a search for surface states (r2SCAN) predicts that LaAgO2 (R-3m, rhombohedral) (face: (0 1 2), atoms: as cut) has a computed surface band gap of 2.88 eV.

a search for surface states (r2SCAN) predicts that ZnAl2Te4 (Pmn21) has a computed surface band gap of 1.96 eV.

a search for surface states (r2SCAN+rVV10) gives In6As2Se5S (P1) a computed surface band gap of 0.92 eV.

a search for surface states (r2SCAN) gives ordered Mg0.7Zn0.3O (Pmmm, orthorhombic) (remark: may differ on a face or cut of like energy) a computed surface band gap of 2.82 eV.